amorphous Si3N4 with 4.3 NH2 and 4.3 NH per nm², reaction N-H* + Ru(EtCp)(NC4H4) → N-Ru(EtCp)* + pyrrole (Ru(EtCp)(NC4H4) = (ethylcyclopentadienyl)(pyrrolyl)ruthenium) at a full inhibitor layer of acetic acid (bound by AcOH + NH2* → C2H3O2* + NH3; 4.3 per nm²), 1.16 nm² cell, gas at 10 Pa
functional: transition-state theory on r²SCAN+rVV10
remark: not checked against measurements; its edge-sharing tetrahedra may be unusually reactive; one patch of a glass that a learned potential made; the slab has a lower form; with estimated vibrations
log10 of the site-normalized net reaction rate in s⁻¹ at 150 °C, with competing channels neglected: -18.5
log10 of the site-normalized net reaction rate in s⁻¹ at 250 °C, with competing channels neglected: -14.8
log10 of the site-normalized net reaction rate in s⁻¹ at 350 °C, with competing channels neglected: -12.7

Mo(C₆H₆)₂ adsorbed on TiN(111) with a full monolayer of NH at the next N lattice sites, adsorbed as the whole molecule, 1.08 per square nanometre
functional: vdW-DF2
remark: not checked against measurements; an idealized termination
electronic adsorption energy ΔE_ads, exothermic negative: -0.56 eV

HfO₂(1̄11) (monoclinic, hydroxylated, 2.3 terminal OH nm⁻² + 2.3 bridging OH nm⁻²), C atom (bonded to 2 O, and to O and Hf of the surface) of intact adsorbed CO2, coverage 0.76 × 10¹⁴ cm⁻²
functional: r²SCAN ΔSCF on r²SCAN+rVV10 geometries
remark: its lab check passed, but had no case like this; at best metastable, as a reacted form is lower; less sure, as electrons probably drifted into a level that the hole pulls down
C 1s core-electron binding energy (CEBE) from the adsorbate-free substrate's vacuum level on a scale anchored to one measured line: 294.80 eV

rs-AlN with 4.17 cation% Mg and 4.17 cation% Ti, σ = 0, single SQS configuration, Al₄₄Mg₂Ti₂N₄₈
functional: r²SCAN+rVV10
remark: not checked against measurements
cell length a: 4.056 Å

gas-phase dissociation InMe2(SiCl3)⁺ → InMe2⁺ + SiCl3
functional: ωB97M-V//ωB97X-D3(BJ)
remark: not checked against measurements
E_diss at 0 K: 0.44 eV

Ru(0001) with Zn in a quarter of its top layer
functional: DFT (PBEsol)
remark: the added element's arrangement is assumed
d-band centre of top-layer Ru with respect to EF: -1.44 eV
d-band centre of top-layer Zn with respect to EF: -6.53 eV

F substituting for one Si atom at a depth of 1.9 Å in Si-terminated PtSi(011), axis convention b < a < c
functional: BEEF-vdW on rescaled rev-vdW-DF2 geometries
remark: the same calculation in rev-vdW-DF2 missed its lab check on pure metals; metastable, as a structure with a displaced host atom lies over 1 eV lower
substitution energy ΔE_sub (F source: HF gas minus 0.5 H₂, Si sink: solid Si): 2.70 eV
E_seg (vs. equivalent site 5.1 Å deep, negative when this site is preferred): 0.58 eV

wurtzite ZnO (space group P63mc), interstitial Li
functional: DD-RSH-CAM
remark: a lower state may be missing; this method missed its lab check
upper limit of the stable charge-state range: 1 e
lowest stable defect charge state: 0.00 e

Ta (space group Im-3m), in uniaxial strain normal to (100), lateral lattice held
functional: RPBE
remark: the structure may change to another form before the highest stress; past the first instability in r2SCAN
Cauchy stress at 69% tensile strain: 31.5 GPa

the gas-phase dissociation HfCpF2 → HfCpF + F
functional: B2GP-PLYP-D3(BJ)//ωB97X-D3(BJ)
remark: not checked against measurements
bond strength (BDE, 0 K): 6.79 eV

wurtzite GaN alloyed with Er at 4.17% of the cation sites, σ = 0, single SQS configuration, Ga₄₆Er₂N₄₈
functional: r²SCAN+rVV10
cell volume divided by the number of cation sites: 23.05 Å³
unit-cell c/a ratio: 1.624
mean u parameter: 0.3775

chlorine–lutetium neutral-atom pair in isolation, lowest-lying electronic state obtained
functional: scalar-relativistic r²SCAN
energy of the next electron configuration found above the lowest at 1.4 Å separation: 0.79 eV

gaseous phenol, C atom (bonded to H and 2 C; the 3rd highest in binding energy of 3 such), isolated gas-phase molecule
functional: HSE06 ΔSCF on r²SCAN+rVV10 geometries
C 1s ionization potential (IP, relative to vacuum, aligned to one experimental line): 290.10 eV
C 1s binding energy shift relative to C bonded to 4 H in gas-phase CH₄: -0.74 eV

bare monoclinic ZrO2(-111), ligand transfer O* + CCl4 → O-CCl3* + Cl*, which hands Cl to a top Zr atom (originally bonded to 6 O), 1.33 nm² cell
functional: HSE06-D3(BJ)//r²SCAN+rVV10
remark: not checked against measurements; the ligand ends on another atom
reaction energy from the separated reactants to the product: -3.38 eV

isolated SnO₂(001) slab of 7 cation planes built from the α-PbO₂-like Pbcn phase, Miller indices referred to a 4.7 × 5.7 × 5.2 Å cell, clean surface
functional: r²SCAN+rVV10
remark: not checked against measurements
specific surface energy (mean of both faces): 1.94 J m-2
E − E_bulk(rutile, P42/mnm): 509.9 meV per cation
energy of the parent bulk crystal relative to bulk rutile (P42/mnm): 41.3 meV per cation
abs(E_vac(top face) − E_vac(bottom face)): 0.00 eV

amorphous SiO₂ with a surface concentration of 1.4 free –OH sites/nm², etch step (*O)3SiF + HF(g) + HF(g) → (*O)2SiF2 + *OH + HF(g) (HF breaking the Si-O back bond, with a second HF as the proton's relay), fourfold-coordinated Si, initially 1.58 Å from F and 1.62/1.64/1.66 Å from its O neighbors, 1.66 Å bond dissociates, 1.45 nm² simulation cell
functional: HSE06-D3(BJ)//r²SCAN+rVV10
remark: r2SCAN+rVV10 missed its lab check on barriers; a lower adsorbed state, with the proton already passed, may exist; one patch of a glass that a learned potential made; one site of one small amorphous model; the surface is metastable, as it has a lower form
ΔE‡ relative to the adsorbed reactants: 1.03 eV

Zr₂Ni₇ (space group C2/m, No. 12), crystal structure from r2SCAN, cell edges a, c, b in order of increasing length
functional: r²SCAN with spin–orbit coupling
product of bulk resistivity and electron mean free path ρ0λ (constant λ, conductivity averaged over directions): 13.2 ×10⁻¹⁶ Ω m²

gaseous CrO2Cl2⁺, doublet, rearranged, cation of: dichlorodioxochromium
functional: ωB97X-D3(BJ)
shortest Cr–O interatomic distance: 1.498 Å
shortest Cr–Cl interatomic distance: 2.047 Å

amorphous AlOF, reaction AlI2* + F* + HI(g) → AlI3* + HF(g) at a top Al atom (originally bonded to 4 F and 2 O), in a rebuilt form of the surface, 1.39 nm² cell
functional: rev-vdW-DF2//r²SCAN+rVV10
remark: not checked against measurements; a state may be metastable; one site of one small amorphous model
ΔE_uptake of the ligand: 1.51 eV

the reaction AlH(CH3)* → AlH* + CH3* on Al-terminated θ-CuAl2(001)
functional: optB88-vdW//rev-vdW-DF2
remark: the same calculation in rev-vdW-DF2 missed its lab check
activation barrier relative to the adsorbed reactant: 0.56 eV

amorphous Al₂O₃ with 7.2×10¹⁴ OH/cm², full inhibitor layer of methanethiol (bound by MeSH + OH* → CH3S* + H2O), A = 1.11 nm², θ = 4.5 molecules nm⁻²
functional: r²SCAN+rVV10
remark: one patch of a glass that a learned potential made; the full layer is unfavourable at 200 °C and 100 Pa; the slab has a lower form
highest occupied state of the slab referenced to the vacuum level: -5.34 eV
E_CBM − E_vac of the slab: -2.37 eV

amorphous indium zinc oxide with an atomic In:Zn ratio of 2:1, O atom (bonded to 3 In and 1 Zn; 3.30 Å from the defect) at interstitial H (charge -1; as a hydroxyl; nearest metals In at 2.5 Å, Zn at 2.6 Å, In at 2.7 Å, In at 2.9 Å and In at 2.9 Å)
functional: LAK on r²SCAN geometries
remark: such values missed their lab check; a learned potential made the glass; it may ionize in a larger cell; metals trap two of the electrons, and in HSE06 such forms are almost never as stable as charge +1; includes a lasting rearrangement of the glass
¹⁷O quadrupole coupling C_Q (eQV_zz/h): 2.20 MHz

GaN in the flat-layer P6_3/mmc-type hexagonal structure (planarity imposed), 8.33% of cation sites occupied by Dy, σ = 0, single SQS configuration, Ga₄₄Dy₄N₄₈
functional: HSE06 on r²SCAN+rVV10 geometries
remark: not checked against measurements
energy relative to the wurtzite-type (B4) structure: 421.8 meV per formula unit

clean (111) facet of Cu, tris(dimethylamino)(methyl)silane adsorbed, surface cell area 0.88 nm²
functional: transition-state theory on r²SCAN+rVV10
Arrhenius activation energy for molecular desorption (250 °C): 0.91 eV
log10 of the pre-exponential factor for molecular desorption in s⁻¹ at 250 °C: 20.3
log10[k_des,mol (s⁻¹)] at 150 °C: 9.4
log10[k_des,mol (s⁻¹)] at 250 °C: 11.5
log10[k_des,mol (s⁻¹)] at 350 °C: 12.9

gas-phase reaction ZnMe(OtBu) → Zn(OtBu) + Me
functional: a collision-limit estimate on PBE0-D3(BJ)
remark: not checked against measurements
log₁₀ of the upper-bound high-pressure-limit rate coefficient in s⁻¹ at 200 °C: -16.0
log₁₀ of the upper-bound high-pressure-limit rate coefficient in s⁻¹ at 300 °C: -10.1
log₁₀ of the upper-bound high-pressure-limit rate coefficient in s⁻¹ at 400 °C: -6.0

a-SiCN:H (21 at.% H, Si₄₆N₃₂C₂₆H₂₈), one CH4 molecule, static geometry at the minimum-energy site of one simulation cell, centre 2.46 Å from the closest atom of the guest-free glass, closest contact H···H = 2.21 Å
functional: r²SCAN+rVV10
remark: the glass is a bond-switching model; for the intact gas, which may also react with the glass
7th highest harmonic vibrational wavenumber of the guest in the rigid glass: 1330 cm-1
8th highest harmonic vibrational wavenumber of the guest in the rigid glass: 1310 cm-1
9th highest harmonic vibrational wavenumber of the guest in the rigid glass: 1300 cm-1
10th highest harmonic vibrational wavenumber of the guest in the rigid glass: 270 cm-1
11th highest harmonic vibrational wavenumber of the guest in the rigid glass: 200 cm-1
12th highest harmonic vibrational wavenumber of the guest in the rigid glass: 170 cm-1

WHF₅⁻(g) → WHF₄⁻(g) + F(g)
functional: ωB97M-V//ωB97X-D3(BJ)
remark: not checked against measurements
E_diss at 0 K: 5.02 eV

V_O containing one H in amorphous In_3Ga_1Zn_2O_x
functional: HSE06 (relaxed in HSE06)
remark: a learned potential made the glass; not checked against measurements
standard deviation over sites of the reaction energy per H for filling the vacancy from H₂ gas, charge state 0 empty and +1 filled, Fermi level at the CBM: 0.47 eV
standard deviation over sites of the reaction energy per H for filling the vacancy from H₂ gas, charge state +2 empty and +1 filled, Fermi level at the CBM: 0.45 eV

elementary step CH₂N* → CH₂* + N* on the Si-terminated (011) surface of MnP-type RhSi (axes b < a < c)
functional: optB88-vdW//rev-vdW-DF2
remark: the same calculation in rev-vdW-DF2 missed its lab check
activation barrier relative to the adsorbed reactant: 2.02 eV

one Ne atom on free-standing pristine monolayer h-BN
functional: transition-state theory on HSE06-D3(BJ) on r²SCAN+rVV10 geometries
remark: not checked against measurements; bonds of the sheet break open; rough, by a factor of ten or more; no tunnelling
decadic logarithm of the sheet penetration rate (s⁻¹ per opening, from free gas at 1 bar, 25 °C): -204.7
decadic logarithm of the sheet penetration rate (s⁻¹ per opening, from free gas at 1 bar, 400 °C): -87.3

bare W(110), ordered monolayer of the alkyne C12H5F17 (R-C≡CH → RCC* + ½ H2, R = 1H,1H,2H,2H-perfluorodecyl)
functional: r²SCAN+rVV10 on rev-vdW-DF2 geometries
remark: not checked against measurements; a small difference, which magnifies errors
reaction energy ΔEr per molecule inserted into the monolayer (from 2.36 to 2.83 molecules/nm², negative if downhill): -4.6 eV
reaction energy ΔEr per molecule inserted into the monolayer (from 2.83 to 3.54 molecules/nm², negative if downhill): -5.9 eV

a-InGaZnO₄ obtained at a quenching rate of 3 K ps⁻¹, Zn atom (bonded to 4 O; to 5 O without the defect; 2.53 Å from the defect) at an O vacancy (charge +2; the missing O was bonded to 1 In, 1 Ga and 2 Zn; nearest metals Ga at 1.9 Å, In at 2.1 Å, Zn at 2.5 Å, Zn at 2.5 Å and In at 3.7 Å)
functional: HSE06 on r²SCAN geometries
remark: such values missed their lab check; a learned potential made the glass
C_Q(⁶⁷Zn): 16.5 MHz